TiMo (Cmmm), (010) surface, 6.9 Å film by SevenNet-l3i5 (machine-learned potential) → specific surface energy 1.8 J/m2
rock-salt TiN (Fm-3m), (001) surface, 6.3 Å film by SevenNet-0 (machine-learned potential) → specific surface energy 1.4 J/m2
CoCu3 (Pmmm), (110) surface, 6.1 Å film by PBEsol → specific surface energy 1.8 J/m2
monoclinic Ti$_3$CN$_2$ (C2/m, No. 12), (100) surface, 9.0 Å thin film by LDA (remark: doubtful: it includes the strain energy of another functional's geometry) → specific surface energy 3.8 J/m2